DFT results

SnGe2SeTe2 in Cm was studied in PET-OMAD-S (machine-learned potential), where its volume per atom equals 26.2 Å^3/atom. Within PET-OMat-S (machine-learned potential), PtCu3 in Pmm2 (-1% uniaxial strain along [010]) is found to have a volume per atom of 12.9 Å^3/atom. Within DFT (PBEsol), In2Ga5P7 in R3m (+4.5% uniaxial strain along [0001]) is found to have a volume per atom of 22.2 Å^3/atom. Nb5WCo4 in P4/mmm (+1.5% uniaxial strain along [001]) was studied in PET-OMat-S (machine-learned potential) (remark: doubtful: it relaxed to a cell whose proportions differ from the given one's by over 8%), where its volume per atom equals 15.3 Å^3/atom.